Calculated properties

Ir3Co7 [P3m1] (at 2.5 GPa) was studied in rev-vdW-DF2, where its magnetic moment equals 1.14 μB per atom.
Within r2SCAN meta-GGA, Ag₂Cu₂PI [P4mm, #99] is found to have a formation energy per atom of -0.02 eV per atom.
Within r2SCAN meta-GGA, Sc₃Ga₂AlN₆ [Cm, #8] ((100) in-plane biaxial strain of +1.6%) is found to have an effective mass of electrons of 0.32 m_0.
Within SevenNet-0 (machine-learned potential), orthorhombic perovskite YScO₃ is found to have a relative total energy (P2/m phase taken as zero) of -96.08 meV per atom.
Experimentally, YTaO4 (phase not stated) has a density of 7.5 g/cm³ (Nb-activated phosphor). Within r2SCAN meta-GGA, YTaO₄ [P4̄m2, #115] is found to have a volumetric mass density of 8.111 g/cc, a nearest-neighbor distance averaged over all atoms of 2.096 angstrom, a lattice constant a of 3.563 angstrom, a length of lattice vector c of 5.384 angstrom and a mean Y-site bond distance (CN = 4) of 2.175 angstrom.
Fe7Pt [Cmmm] was studied in PW91, where its magnetic moment equals 2.13 μB per atom.
Pb2ZnSSe2 [I-4m2] was studied in MACE-MPA-0 (machine-learned potential), where its average volume per atom equals 32.7 Å^3/atom.
Na₆LiAuS₄ [C2/m, #12] was studied in PET-MAD-S 1.6 (machine-learned potential), where its K0 equals 30 GPa.
ordered Sn₀.₁Si₀.₉ [I4̄m2, #119] was studied in GFN1-xTB (tight binding), where its lowest optical phonon frequency at Γ (imaginary shown as negative) equals 54.59 cm-1.
Within r2SCAN meta-GGA, LaYNb₂O₈ [P2, #3] (+1.5% biaxial (100) strain at constant perpendicular cell length) is found to have a hole effective mass mh* harmonically averaged over directions of 2.001 m_0, a strain-induced change in total energy of 5.349 meV per atom and an average in-plane normal stress (+ tensile, − compressive) of 4.679 GPa.
LaYScAlO₆ [R3, #146] ((101̄0) in-plane biaxial strain of +1.6%) was studied in r2SCAN meta-GGA, where its strain-induced change in total energy equals 5.427 meV per atom and its average in-plane normal stress (+ tensile, − compressive) equals 4.744 GPa.
KLaSn₂O₆ [Fm3̄m, #225] was studied in LDA+U, where its theoretical E_gap equals 1.79 eV.